{"compound": "clean W(110)", "system": "reaction HfI4 → HfI4* (between the inhibitors) at a full inhibitor layer of bis(dimethylamino)dimethylsilane (bound by SiMe2(NMe2)2 → SiC4H12N* + C2H6N*; 1.3 per nm²), 1.48 nm² cell, gas at 10 Pa", "method": "transition-state theory on optB88-vdW//r2SCAN+rVV10", "remark": "not checked against measurements; from a constrained structure, not a true saddle; the inhibitors move aside, over an unknown barrier; the top may be a constrained point on the way into the layer; with estimated vibrations", "log10 of the rate constant of the reaction from the adsorbed state in s⁻¹ (250 °C)": -1.8}
{"compound": "bare TiN(100) surface", "system": "reaction [C4H10Si]H* + Ru(EtCp)2 → [C4H10Si]Ru(EtCp)* + EtCpH (Ru(EtCp)2 = bis(ethylcyclopentadienyl)ruthenium) at a full inhibitor layer of butylsilane (bound by SiH3(nBu) → SiC4H11* + ½ H2; 5.6 per nm²), 1.78 nm² cell, gas at 10 Pa", "method": "transition-state theory on rev-vdW-DF2//r2SCAN+rVV10", "remark": "not checked against measurements; from a constrained structure, not a true saddle; other bonds change too; with estimated vibrations", "log10 of the rate constant of the reaction from the adsorbed state in s⁻¹ (250 °C)": -60.3}